Calculated properties

At the r2SCAN molecular dynamics level, the recoil ejection of GeO from the surface of O/Ge(100) at a coverage of 0.8 nm⁻² (substrate initially bare with p(2×2) buckled dimers) (outward-normal kick to the whole GeO group incl. shared ligands, 2 Ge-Ge and 1 O-Ge bonds to the surface, Ge 0.07 Å below the highest atom, 1.28 nm² cell, 0 K, single trajectory at 5.461 eV recoil) shows a maximum retarding force on the recoiling GeO fragment of 4.20 eV/Å, a Δz(GeO) at peak force of 0.840 Å, an ejection angle from the surface normal as the GeO clears the surface of 61 °, a lateral center-of-mass kinetic energy of GeO upon detachment from the surface of 1.09 eV, a rovibrational kinetic energy of GeO as it clears the surface of 0.02 eV and an instantaneous kinetic energy of the substrate atoms as the GeO breaks clear of 0.34 eV.